DFT results

transition-state theory on RPBE//r2SCAN+rVV10 run on α-cristobalite SiO₂(101) with 4.9 Q3 silanols (single Si-OH) per nm², reaction O-TaCl4* + NH3 → O-TaCl3(NH2)* + HCl (co-reactant's ligand exchange; following O-H* + TaCl5 → O-TaCl4* + HCl; the grafted Ta is bonded to one O and one OH of the surface), surface supercell of 1.63 nm² (remark: r2SCAN+rVV10 missed its lab check on barriers; the products lie above the transition state) finished: lg(r/s⁻¹) per free surface site, gas → TS, 1 Torr, 400 °C = 0.1, log10 of the rate constant in s⁻¹ from the adsorbed state at 100 °C = -5.8, log10 of the rate constant in s⁻¹ from the adsorbed state at 200 °C = -2.0, log10 of the rate constant in s⁻¹ from the adsorbed state at 300 °C = 0.5, log10 of the rate constant in s⁻¹ from the adsorbed state at 400 °C = 2.2
transition-state theory on rev-vdW-DF2//r2SCAN+rVV10 run on clean Si(001)-(2×1) surface, reaction Si3H8(g) → Si2H5* + SiH3* (dissociative adsorption; the two halves go to facing atoms of two dimer rows) at whichever two nearby dimer atoms give the lowest path (bare Si and bare Si), surface supercell of 2.36 nm² (remark: r2SCAN+rVV10 missed its lab check on barriers; a lower path may exist; a state with two lone dangling bonds may have a lower, spin-polarized form; its electronic state is in doubt) finished: lg(r/s⁻¹) per free surface site, gas → TS, 1 Torr, 400 °C = -2.1, lg(r/s⁻¹) per free surface site, gas → TS, 1 Torr, 600 °C = -1.3, lg(r/s⁻¹) per free surface site, gas → TS, 1 Torr, 800 °C = -0.7, lg(r/s⁻¹) per free surface site, gas → TS, 1 Torr, 1000 °C = -0.3, log10 of the rate constant in s⁻¹ from the adsorbed state at 400 °C = 4.3, log10 of the rate constant in s⁻¹ from the adsorbed state at 600 °C = 6.3